{"compound": "Au₂GeBi₂", "space_group": "P-1", "method": "LDA", "DOS within ~0.2 eV of EF [states/eV per atom]": 0.407}
{"compound": "Pt₄NiAg(110) surface", "space_group": "P4/mmm", "system": "5.8 Å slab", "method": "HSE03", "DOS within ~0.2 eV of EF [states/eV per atom]": 0.598, "degree of spin polarisation around EF [%]": -16.45, "maximum spin magnetic moment on a single atom [μB]": 1.428}
{"compound": "V5Cu", "space_group": "Cmmm", "system": "(010) surface, 12.0 Å film", "method": "HSE06", "DOS within ~0.2 eV of EF [states/eV per atom]": 1.028}
{"compound": "WRuO₄(100) surface", "space_group": "Cmmm", "system": "10.2 Å slab", "method": "r²SCAN+rVV10", "DOS within ~0.2 eV of EF [states/eV per atom]": 0.597}
{"compound": "ordered AlP₀.₅As₀.₅", "space_group": "R-3m", "method": "OFR2", "DOS within ~0.2 eV of EF [states/eV per atom]": 0.315}
{"compound": "half-Heusler ZrNiBi(110) surface", "system": "6.6 Å slab", "method": "PBEsol", "DOS within ~0.2 eV of EF [states/eV per atom]": 0.740}
{"compound": "MgIn₆Sn₂(10-11) surface", "space_group": "P-3m1", "system": "8.2 Å slab", "method": "LDA", "remark": "doubtful", "DOS within ~0.2 eV of EF [states/eV per atom]": 0.422}
{"compound": "Rh₂B(001) surface", "space_group": "Pnnm", "system": "6.3 Å slab", "method": "rev-vdW-DF2", "DOS within ~0.2 eV of EF [states/eV per atom]": 1.048}
{"compound": "UIrSi₃(100) surface", "space_group": "I4mm", "system": "6.2 Å slab", "method": "LDA", "DOS within ~0.2 eV of EF [states/eV per atom]": 1.870, "degree of spin polarisation around EF [%]": 67.14, "maximum spin magnetic moment on a single atom [μB]": 1.907}
{"compound": "Fe₂PdAl₂B₂", "space_group": "Cmmm", "method": "HSE06", "DOS within ~0.2 eV of EF [states/eV per atom]": 0.161, "degree of spin polarisation around EF [%]": -4.66, "maximum spin magnetic moment on a single atom [μB]": 2.097}
{"compound": "La₂WMoC₃(010) surface", "space_group": "Cm", "system": "8.5 Å slab", "method": "PBEsol", "DOS within ~0.2 eV of EF [states/eV per atom]": 0.509}
{"compound": "SrPdSi₃", "space_group": "I4mm", "method": "LDA", "DOS within ~0.2 eV of EF [states/eV per atom]": 0.332}
{"compound": "HfTe", "space_group": "P4/nmm", "system": "sheet, 1 layer", "method": "HSE06+D3(BJ)", "DOS within ~0.2 eV of EF [states/eV per atom]": 0.672}
{"compound": "HfPtNiZn", "space_group": "I-4m2", "system": "(100) surface, 4.0 Å film", "method": "PBEsol", "DOS within ~0.2 eV of EF [states/eV per atom]": 0.482}
{"compound": "CsCl-type CaHg", "space_group": "Pm-3m", "system": "(110) surface, 7.9 Å film", "method": "rev-vdW-DF2", "DOS within ~0.2 eV of EF [states/eV per atom]": 0.760}
{"compound": "Ca₄PtAu(101) surface", "space_group": "P4/mmm", "system": "16.2 Å slab", "method": "HSE06", "DOS within ~0.2 eV of EF [states/eV per atom]": 0.341}
{"compound": "TiMnGaC(10-10) surface", "space_group": "P6₃mc", "system": "5.1 Å slab", "method": "PBEsol", "DOS within ~0.2 eV of EF [states/eV per atom]": 0.782, "degree of spin polarisation around EF [%]": 8.33}
{"compound": "BaPdGeSi₂(100) surface", "space_group": "I4mm", "system": "8.8 Å slab", "method": "HSE12s", "remark": "doubtful", "DOS within ~0.2 eV of EF [states/eV per atom]": 0.320}
{"compound": "MoCr₃Rh₄(100) surface", "space_group": "I4/mmm", "system": "7.5 Å slab", "method": "LDA", "remark": "not the ground state; doubtful", "DOS within ~0.2 eV of EF [states/eV per atom]": 1.268, "maximum spin magnetic moment on a single atom [μB]": 2.986}
{"compound": "D019 Ti₃Sn(10-11) surface", "space_group": "P6₃/mmc", "system": "6.9 Å slab", "method": "r²SCAN-L", "DOS within ~0.2 eV of EF [states/eV per atom]": 1.451}
{"compound": "ThPd₂Ge₂(100) surface", "space_group": "I4/mmm", "system": "6.4 Å slab", "method": "PBEsol", "DOS within ~0.2 eV of EF [states/eV per atom]": 0.620}
{"compound": "TiIrCoSi(110) surface", "space_group": "F-43m", "system": "8.3 Å slab", "method": "LDA", "remark": "not the ground state", "DOS within ~0.2 eV of EF [states/eV per atom]": 0.738, "degree of spin polarisation around EF [%]": -0.57, "maximum spin magnetic moment on a single atom [μB]": 0.531}
{"compound": "V₂MoCr", "space_group": "Fm-3m", "method": "r²SCAN+rVV10", "DOS within ~0.2 eV of EF [states/eV per atom]": 0.833, "average electron speed at the Fermi level [10⁵ m/s]": 5.185}
{"compound": "HfZr₄Zn(101) surface", "space_group": "P4/mmm", "system": "12.2 Å slab", "method": "HSE06", "DOS within ~0.2 eV of EF [states/eV per atom]": 0.926}
{"compound": "IrO2", "system": "(100) film, about 9 Å thick", "method": "PBEsol", "DOS within ~0.2 eV of EF [states/eV per atom]": 0.717}
{"compound": "Hf4AuSnN2", "space_group": "P-6m2", "system": "(11-20) surface, 4.8 Å film", "method": "r²SCAN", "DOS within ~0.2 eV of EF [states/eV per atom]": 0.581}
{"compound": "ZrNi₂Si₂", "space_group": "P4/nmm", "method": "HSE06", "DOS within ~0.2 eV of EF [states/eV per atom]": 0.265}
{"compound": "NbVCo₂(110) surface", "space_group": "P4/mmm", "system": "7.8 Å slab", "method": "PBEsol", "remark": "doubtful", "DOS within ~0.2 eV of EF [states/eV per atom]": 0.924, "maximum spin magnetic moment on a single atom [μB]": 0.000}
{"compound": "Sc₂RhPd(110) surface", "space_group": "P4/mmm", "system": "6.8 Å slab", "method": "PBEsol", "remark": "doubtful", "DOS within ~0.2 eV of EF [states/eV per atom]": 0.568}
{"compound": "Ca3Mg3In2Ga", "space_group": "P-62m", "method": "r²SCAN", "remark": "doubtful", "DOS within ~0.2 eV of EF [states/eV per atom]": 0.488}
{"compound": "Ni2SeTe2", "space_group": "P-1", "system": "(001) surface, 9.9 Å film", "method": "LDA", "DOS within ~0.2 eV of EF [states/eV per atom]": 0.697}
{"compound": "Ni₆Zn₂Ge(10-10) surface", "space_group": "P-62m", "system": "5.9 Å slab", "method": "vdW-DF2", "DOS within ~0.2 eV of EF [states/eV per atom]": 0.937}